Simulation summary

Calculations on W4SSe7 (space group P3m1) (+1.2% biaxial strain in the (0001) plane) with PBE+D3(BJ) yield a reciprocal of the direction-averaged inverse hole effective mass of 0.877 m0, an elastic strain energy of 4.013 meV atom⁻¹ and an average in-plane normal stress (+ tensile, − compressive) of 2.767 GPa.

Calculations on a sheet of GaTe (on the lattice of GaSe) with LAK yield a calculated minimum direct band gap of 2.778 eV.